Calculated properties

At the r2SCAN ΔSCF on r2SCAN+rVV10 geometries level, a surface Cu atom (bonded to 9 Cu, and to O of the adsorbate; 0.1 Å above the adsorbate-free surface's top heavy atom; one of 6 alike) beside intact adsorbed RuO4 on bare Cu(111) (coverage 1.14 per nm²) (remark: its lab check passed, but had no case like this) shows a Cu 2p3/2 BE (vs. EF, one-point calibration to experiment) of 932.40 eV, a Cu 2p3/2 binding energy shift relative to the substrate peak of -0.40 eV, a Cu 2p3/2 core-level shift excluding final-state screening, relative to the same line of the substrate of -0.37 eV and a final-state relaxation term in BE(Cu 2p3/2) − BE(substrate Cu 2p3/2) of -0.03 eV.